ZnAsTe (Pmn21)
functional: PBEsol
lowest ω_opt(Γ) (< 0 if imaginary): 41.19 cm⁻¹
λ: 0.722
average distance an electron travels between collisions at 300 K: 4.331 nm

Ti3Te (P63/mmc)
functional: HSE06
density of states within about 0.2 eV of the Fermi energy: 0.801 states/eV per atom